Formula; Space group; Method; Rigidity modulus [GPa]; E [GPa]; measured
B3ON2F; P21/c; r2SCAN+rVV10; 33; 81; -
NaScTe; No. 139; PBEsol; 18; 46; -
sinhalite (MgAlBO₄); -; r²SCAN; 122; 299; -
double perovskite Sr₂SmSbO₆; -; r²SCAN; 72; 184; -
MoP2S; P-1; r²SCAN; 52; 129; -
Zr₄N₅H; No. 8; PBEsol; 123; 306; -
BaAlTaO₅; No. 64; r²SCAN; 57; 145; -
Sc₆Ni₁₆Si₇; No. 225; r²SCAN; 92; 235; -
LiZrNbN3; Cmcm; PBEsol; 150; 369; -
Ti3Cu3O; Fd-3m; r²SCAN; 83; 215; -
Fe₂W₂MoO₁₂; No. 14; r2SCAN+U; 28; 56; -
Zr₂Al₃C₄; No. 194; r²SCAN; 163; 384; Zr2Al3C4 (P63mc): shear modulus 152 GPa (ceramic), Young's modulus 362 GPa (ceramic)
CdBe₃Se₄; No. 33; r2SCAN+rVV10; 40; 101; -
Ti₂CuSb₃; No. 115; r²SCAN; 54; 138; -
PbLa6O4(PO4)4; P-1; r²SCAN; 42; 109; -
Ni4H3; I4/mmm; r²SCAN; 80; 214; -